Calculated properties

Calculations on a Ti atom (bonded to 4 F, and to O of the surface) of intact adsorbed TiF4 on α-cristobalite SiO2(101) with 2.4 OSiMe3 and 2.4 OH per nm² (coverage 0.61 per nm²) with r2SCAN ΔSCF on r2SCAN+rVV10 geometries (remark: its lab check passed, but had no case like this; one of several forms of this termination; its calibration, in a metal, may not carry over; less sure, as electrons probably drifted into a level that the hole pulls down; functionals disagree widely; less sure for a transition metal in a compound) yield a BE(Ti 2p3/2) relative to E_vac of the surface prior to adsorption (single-line experimental calibration) of 464.64 eV.
Calculations on a substitutional ruthenium impurity at the cadmium site in cadmium telluride CdTe (N↑ − N↓ equivalent to 4 μB at q = 0 and 3 μB at q = -1) with DD-r2SCAN (remark: such values missed their lab check) yield a reorganization energy in charge state 0, from the optimized geometry of charge state -1 of 0.13 eV, a Huang–Rhys factor S for relaxation in charge state 0 from the geometry of charge state -1 of 9.7, an effective mode energy in charge state 0, one-dimensional 0/-1 configuration coordinate of 12 meV, a reorganization energy in charge state -1, from the optimized geometry of charge state 0 of 0.14 eV, a Huang–Rhys factor S for relaxation in charge state -1 from the geometry of charge state 0 of 9.7 and an effective mode energy in charge state -1, one-dimensional 0/-1 configuration coordinate of 13 meV.
Calculations on the etch step (*N)2(*NH)Si(SH) + HCl(g) → (*N)2(*NH)SiCl + H2S(g) (HCl replacing SH) on NH2/NH-terminated β-Si3N4(0001) (6.0 NH2/nm², 6.0 NH/nm²) (1.50 nm² surface cell) with HSE06-D3(BJ)//r2SCAN+rVV10 with a CCSD(T) cluster correction (remark: not checked against measurements) yield a ΔE (separated reactants → separated products) of -0.33 eV, a reaction energy before product desorption (relative to isolated reactants) of -0.63 eV and a desorption energy E_des of the volatile product of 0.30 eV.
Calculations on TaC [Fm-3m] (in shear on (111) along [11-2], other stresses relaxed) with r²SCAN yield a linear-elastic shear modulus of 268 GPa.
With HSE06, we obtain for Ti substitution for Hf at the (011) twin boundary in m-HfO2 (in charge state 0, with 1.13 nm² of boundary area per solute atom) (remark: not checked against measurements; the cut leaves faces that lie above the crystal's plain ones) a solute-induced change in the work of separation per solute atom in the Rice-Wang model, lowest-energy site on either fracture surface (negative = embrittling) of -0.44 eV.
With ωB97X-D3(BJ), we obtain for gaseous Nb(O)HEt2⁺ (doublet, rearranged, cation of: diethylhydridooxoniobium) a Nb–O separation of 1.659 Å and a d_min(Nb–C) of 2.123 Å.
Calculations on an unsupported (001) nanosheet comprising 2 cationic layers of antipolar Pbca-Hf0.5Zr0.5O2 (bare slab with cations ordered in alternating Hf and Zr planes, Miller indices for a 10.0 × 5.2 × 5.1 Å cell) with r2SCAN+rVV10 (remark: not checked against measurements; the film left that phase as it relaxed, and what it became depends on the search) yield an effective co-ordination number of cation layer 1, counting inwards from each face and averaging the two of 4.7.
With rev-vdW-DF2, we obtain for CCCHCO on the (100) surface of iridium a nearest surface Ir distance from adsorbate C of 2.00 Å, a maximum C-C bond length within the adsorbate of 1.51 Å, a C-H bond length of the adsorbed species of 1.10 Å and a C-O bond length of the adsorbed species of 1.21 Å.
Calculations on vanadium (V, which isn't a vacancy) on Si's site in 4H-SiC [P63mc] (4H polytype, charge 0, spin 1/2, on the quasi-cubic site of Si, about Cs symmetry, nucleus: V with 4 C at 1.95 to 1.99 Å, part of the defect and with the most spin) with PBEsol on HSE06 geometries (remark: not checked against measurements; a mean over unlike nuclei or directions; not a gapped ground state in this method) yield a ⁵¹V nuclear quadrupole coupling constant (NQCC) of -3.39 MHz.
With r2SCAN on HSE06 geometries, we obtain for Mn on Ga's site next to interstitial Be in wurtzite GaN [P63mc] (charge +1, spin 5/2, about Cs symmetry) a combined contribution of all beryllium atoms to the net spin magnetisation of 0.03 electrons, a combined contribution of all gallium atoms to the net spin magnetisation of 0.13 electrons, a combined contribution of all manganese atoms to the net spin magnetisation of 4.42 electrons and a combined contribution of all nitrogen atoms to the net spin magnetisation of 0.42 electrons.
Calculations on the step SiH3N(CH3)2* → SiH2N(CH3)2* + H* on Cp-precovered NiSi(111) (Ni/Si termination, 1.9 Cp nm⁻²) (surface cell area 1.54 nm²) with harmonic transition-state theory on RPBE//rev-vdW-DF2 (remark: the saddle has no imaginary mode on a rigid slab; any barrier to entering the layer is left out; the saddle is mainly another motion than the bond's breaking; may be too fast, as any rise to the separated fragments isn't counted) yield a log10(reaction probability per collision from the gas) at 300 °C, site blocking by the layer ignored of -12.0.
Calculations on an O atom (bonded to 4 Zn; 2.72 Å from the defect) at interstitial H (charge -1; as a hydroxyl; nearest metals Zn at 2.5 Å, Zn at 2.5 Å, In at 2.7 Å, Zn at 2.7 Å and Zn at 2.8 Å) in amorphous In-Ga-Zn-O (In:Ga:Zn = 1:1:4) with r²SCAN (remark: not checked against measurements; a learned potential made the glass; metals trap two of the electrons, and in HSE06 such forms are almost never as stable as charge +1; includes a lasting rearrangement of the glass; without the cell's charged background, about 0.2 eV higher per unit of positive charge; with the core hole its sign may differ) yield an initial-state O 1s binding energy relative to the average for oxygen in the defect-free film of -0.35 eV and an initial-state O 1s core-level shift (CLS) from the same atom's binding energy in the pristine structure of -0.26 eV.